Simulation summary

r²SCAN+rVV10 predicts that the band of the O-H stretch of hydrogen-bonded OH bonded to two Hf (3 modes per cell) at the reacting site before the step O-H* + TaCl5 → O-TaCl4* + HCl on hydroxylated (-111) face of monoclinic-phase HfO2 with singly coordinated OH at 2.3 nm⁻² and bridging OH at 2.3 nm⁻² (computational cell 1.3 nm² in area) (remark: such values missed their lab check in r2SCAN+rVV10) has an intensity-weighted harmonic frequency ΣI_iω_i/ΣI_i of 3109 cm^-1 and a harmonic frequency of the deuterated isotopologue (D replacing H) of 2268 cm^-1.
LAK on r²SCAN geometries predicts that a Ga atom (bonded to 4 O; 3.53 Å from the defect) at an O vacancy holding one H (charge -1; as H on metal; the missing O was bonded to 2 In and 1 Ga; nearest metals Zn at 1.6 Å, Ga at 1.7 Å, In at 2.3 Å, In at 2.5 Å and In at 3.7 Å) in amorphous In-Ga-Zn oxide (In:Ga:Zn = 1:2:1) (remark: such values missed their lab check; a learned potential made the glass; metals trap two of the electrons, and in HSE06 such forms are almost never as stable as charge +1) has a C_Q (e²qQ/h) of ⁷¹Ga of 11.8 MHz.
RPBE//rev-vdW-DF2 gives the transfer of one nitrogen atom from adsorbed MoO2NBr to the Mo/N-terminated β-Mo2N(001) surface to leave adsorbed MoO2Br an activation energy from the adsorbed reactant of 0.81 eV.
PBEsol on rescaled r²SCAN geometries gives a self-supporting film (orientation (10-10), thickness 1.17 nm) of Ru [P63/mmc] (10 atomic layers thick, both surfaces Ru-terminated and cut 0.78 Å above the subsurface layer, top surface covered by an ordered H overlayer of 8.7 atoms nm⁻²) (remark: not checked against measurements) an E_ads per H atom (vs. ½ H2, negative = exothermic, ZPE excluded) of -0.77 eV.
LAK on r²SCAN geometries gives an O atom (bonded to 3 In and 1 Zn; 3.07 Å from the defect) at an O vacancy holding two H (charge 0; as two H on metals; the missing O was bonded to 3 In; nearest metals In at 1.8 Å, In at 2.2 Å, In at 2.3 Å, In at 3.1 Å and In at 3.3 Å) in amorphous ternary oxide containing indium and zinc in a mole ratio of 5 to 1 (remark: such values missed their lab check; a learned potential made the glass; includes a lasting rearrangement of the glass; the sign means little, as η is near 1) a ¹⁷O quadrupolar coupling constant C_Q of -2.78 MHz.
RPBE on rescaled PBEsol geometries gives the [0001] step on the (10-10) surface of Co [P63/mmc] (one-layer step derived from non-reconstructed vicinal (4-1-30), 8.6 Å terraces capped by a narrowly spaced plane pair, energetically preferred edge termination at the PBEsol level, its lowest-coordination site being Co with 7 nearest neighbors) (remark: the same calculation in r2SCAN+rVV10 missed its lab check) a step energy per repeat unit along the edge of 493 meV and a step energy per unit length of 121.2 meV/Å.
r²SCAN+rVV10 predicts that a top Li atom (originally bonded to 5 F) carrying 1 CH3COO (the surface has 1 F fewer) on LiF(100) surface (periodic surface cell, 1.18 nm² in area) has an atoms-in-molecules (AIM) Bader charge of Li of 0.91 e, a total Bader charge of the ligands of -0.91 e, an outward displacement Δz of the lithium atom of -0.01 angstrom, a bond length from the Li atom to its nearest bonded surface atom of 1.92 angstrom and a number of bonds still linking the Li atom to the surface of 4.
r²SCAN on r²SCAN+rVV10 geometries gives the reaction Ti-O + HF → Ti-F + H-O of one molecule with one Ti-O bond in SrTiO3 in non-crystalline form (lowest located in a site search for this bond type) (remark: the same calculation in r2SCAN+rVV10 missed its lab check on reaction energies; a learned potential made the glass; the search is unsure in glasses with a metal; the attacked bond doesn't fully break) a ΔE_rxn (vs. free molecule + empty glass, negative = favourable) of -2.07 eV.
r²SCAN+rVV10 predicts that an unsupported 6-cation-layer Hf0.5Zr0.5O2 (101) slab cleaved from the tetragonal P42/nmc phase (indexed on a 3.6 × 3.6 × 5.2 Å cell, Hf and Zr in alternate planes, with 2 H2O taken up on each face, doped with 1 Ti for Hf per 45 Å² cell, dopants in the second cation layer at the face with the higher vacuum level before doping) (remark: not checked against measurements; sensitive to the arrangement of H) has a mean bond-vector displacement upon doping in cation plane 1, counted from the undoped film's higher-vacuum-level face of 0.11 angstrom, a mean bond-vector displacement upon doping in cation plane 2, counted from the undoped film's higher-vacuum-level face of 0.15 angstrom, a mean bond-vector displacement upon doping in cation plane 3, counted from the undoped film's higher-vacuum-level face of 0.08 angstrom, a mean bond-vector displacement upon doping in cation plane 4, counted from the undoped film's higher-vacuum-level face of 0.03 angstrom, a mean bond-vector displacement upon doping in cation plane 5, counted from the undoped film's higher-vacuum-level face of 0.01 angstrom and a mean bond-vector displacement upon doping in cation plane 6, counted from the undoped film's higher-vacuum-level face of 0.01 angstrom.
r²SCAN gives zinc replacing gallium adjacent to lithium replacing gallium (ZnGa–LiGa) in GaN (total magnetic moment 2 μB for q = -1 and 1 μB for q = -2) (remark: the pair isn't bound at some charges) a ΔQ (-1/-2) of 0.69 amu^½ Å and a peak atomic displacement for the -1/-2 charge-state pair of 0.07 angstrom.
r²SCAN+rVV10 predicts that Nb(110) slab, initially bare, with S surface coverage of 19.6 atoms per square nanometre (periodic surface cell, 0.92 nm² in area) (remark: a rebuilt layer, which a real surface needn't reach) has a number of broken back bonds per cell of 27.
optB88-vdW//rev-vdW-DF2 predicts that the reaction N2H4* → 2 NH2* on Mo(321) precovered with 1.2 PhEt per nm² (1.67 nm² cell, PhEt: ethylbenzene) (remark: the same calculation in rev-vdW-DF2 missed its lab check on clean surfaces' barriers; the clean surface's cell may differ in width) has a transition-state energy relative to that on the clean surface, both referenced to the gas phase of 0.11 eV.
r²SCAN predicts that an O vacancy with 2 N in place of 2 O beside it near the interface of amorphous Al2O3 on amorphous InGaZnO4 (6.4 Å into the amorphous InGaZnO4 from interface 1) (remark: one site in one model; a metastable level in HSE06; the glass itself may hold the carrier; includes a wider rearrangement of the stack; an unsure charge correction; the same calculation in HSE06 missed its lab check) has a (+3/+2) charge transition level above the a-InGaZnO4 VBM of 1.41 eV.
PBEsol on HSE06 geometries gives La on Zr's site next to N on O's site in HfZrO4 [Pc] (polar orthorhombic phase, Hf and Zr in alternate (001) planes, charge +1, spin 1/2, on the O site with 2 Hf and 2 Zr at a mean 2.19 Å, about C1 symmetry, nucleus: Zr with 6 O at 1.97 to 2.25 Å and 1 N at 2.17 Å, 2.17 Å from the atom with the most spin) (remark: the isotropic part is numerically unsure by about 3 MHz; the isotropic part lacks core polarization) an isotropic component of the ⁹¹Zr hyperfine tensor of 5.28 MHz.
r²SCAN gives a Ga atom (bonded to 4 O; 3.99 Å from the defect) at interstitial H (charge -1; as a hydroxyl; nearest metals Zn at 2.5 Å, Zn at 2.5 Å, In at 2.7 Å, Ga at 2.7 Å and Zn at 3.2 Å) in amorphous mixed oxide of indium, gallium and zinc in the atomic proportions 2:1:3 (remark: such values missed their lab check; a learned potential made the glass; it may ionize in a larger cell; metals trap two of the electrons, and in HSE06 such forms are almost never as stable as charge +1; the sign means little, as η is near 1) a C_Q (e²qQ/h) of ⁷¹Ga of 12.3 MHz and a η (EFG) of 0.92.
PBEsol predicts that BaSnO3 [Pm-3m] (cubic perovskite, ideal tensile test along [111], cell free to relax under zero stress in the other components) has a true stress at 1% tensile strain of 2.30 GPa, a true stress at 2.5% tensile strain of 5.59 GPa, a true stress at 5% tensile strain of 10.6 GPa, a true stress at 7.5% tensile strain of 15.1 GPa and a true stress at 10% tensile strain of 18.9 GPa.
LAK on r²SCAN geometries gives an In atom (bonded to 6 O; to 5 O without the defect; 3.57 Å from the defect) at an O vacancy with one H 2.7 Å away (charge -1; as H on metal; the missing O was bonded to 1 In, 1 Ga and 1 Zn; the metals nearest to the vacant site are Ga at 1.6 Å, Zn at 1.7 Å, In at 2.3 Å, Zn at 3.2 Å and Zn at 3.7 Å) in amorphous mixed oxide of indium, gallium and zinc in the atomic proportions 5:1:6 (remark: such values missed their lab check, which had only other elements; a learned potential made the glass; it may ionize in a larger cell; metals trap two of the electrons, and in HSE06 such forms are almost never as stable as charge +1) a nuclear quadrupole interaction constant C_Q(¹¹⁵In) of 327 MHz.
binary-encounter-Bethe (BEB) theory on Hartree-Fock orbitals with an ωB97M-V threshold gives gaseous LaCp2Br (name: bromobis(cyclopentadienyl)lanthanum) (remark: not checked against measurements) a total ionisation cross section σ_ion for 10 eV electrons of 0.754 Å², a total ionisation cross section σ_ion for 12 eV electrons of 3.07 Å², a total ionisation cross section σ_ion for 15 eV electrons of 6.56 Å², a total ionisation cross section σ_ion for 20 eV electrons of 12.9 Å², a total ionisation cross section σ_ion for 30 eV electrons of 21.7 Å² and a total ionisation cross section σ_ion for 50 eV electrons of 29.0 Å².
DD-PBE0 on HSE06 geometries gives Ca on Ga's site next to Fe on Ga's site in beta-Ga2O3 [C2/m] (charge -1, spin 5/2, on the Ga site with 6 O at a mean 2.00 Å and the Ga site with 6 O at a mean 2.00 Å, about C1 symmetry, nucleus: O with 2 Ga at 1.83 to 1.97 Å, 1 Fe at 2.07 Å and 1 Ca at 2.31 Å, 2.07 Å from the atom with the most spin) an isotropic part of the ¹⁷O hyperfine tensor of -11.4 MHz, a uniaxial hyperfine constant b of the oxygen-17 nucleus (A∥ = a + 2b) of -2.38 MHz, an electric quadrupole interaction constant eQV_zz/h of O-17 of 4.24 MHz and a net spin within the atom's Voronoi cell of 0.085 electrons.
PBEsol on HSE06 geometries predicts that magnesium replacing aluminum adjacent to calcium replacing aluminum (MgAl–CaAl) in AlN (charge -1, spin 1/2, about Cs symmetry, nucleus: Al with 4 N at 1.88 to 1.90 Å, 3.22 Å from the atom with the most spin) (remark: the isotropic part lacks core polarization) has an isotropic component of the aluminum-27 hyperfine interaction of 1.30 MHz and a ²⁷Al dipolar hyperfine coupling b (A_∥ = a_iso + 2b) of 0.57 MHz.
r²SCAN on r²SCAN+rVV10 geometries predicts that an O atom (in CH3O; bonded to C, and to Ta of the surface) of reacted SiMe3(OMe) (split into C3H9Si (on N) and CH3O (on Ta)) on distorted form of the adsorbate-free c-TaN(100) surface (θ = 0.65 nm⁻²) (remark: the thin slab distorts; the surface is metastable, as it has a lower form; other products may be lower) has an O Bader charge (ground state) of -1.20 e, a Bader charge of O with the core hole (hole charge included) of -0.73 e and an adsorbate Bader electron gain in the core-hole state (overstates charge transfer) of 0.41.
PBE0-D3(BJ)/SMD//B3LYP-D4 gives the aqueous cleavage of the Ge-Si bond of GeH(SiH3)2-SiH3 (a cluster model of SiGe) by OH⁻ with N(CH3)4⁺ (3 further explicit waters, etchant at 1 mol/L, its parts already together, direct path with no adduct) (remark: this method missed its lab check) a Gibbs free energy of the reactant complex relative to the separated reactants at 25 °C of 28.8 kJ/mol, a ΔG‡(TS1) from separated reactants for Ge–O formation, Ge–Si cleavage and H transfer at 25 °C of 111.0 kJ/mol, an intermediate free energy referenced to the free reactants (bond broken, entering group bonded to the centre, 25 °C) of 111.1 kJ/mol, a free energy of the hydrogen-transfer transition state TS2 with respect to the isolated reactants at 25 °C of 115.9 kJ/mol and a relative Gibbs energy of the post-reaction complex (25 °C, separated reactants as zero) of 43.2 kJ/mol.
r²SCAN+rVV10 predicts that HBr/IrO2(110), clean surface (coverage 0.83 per nm², reacted: split into Br (on Ir) and H (on O), 1 Br-H bond opened) (remark: the thin slab distorts) has a nonlocal correlation contribution to the adsorption energy (dispersion) of -0.24 eV.
r²SCAN predicts that carbon replacing silicon adjacent to carbon replacing silicon (CSi–CSi) in β-Si3N4 (overall spin moment 1 μB when the defect charge is -1, 0 μB when it is -2, metastable arrangement when it is -2) (remark: one charge is never the lowest (negative U); from an extrapolated curve; such barriers missed their lab check, and real ones can be far lower) has a classical hole capture barrier at charge -2 from the configuration coordinate diagram of 1.78 eV.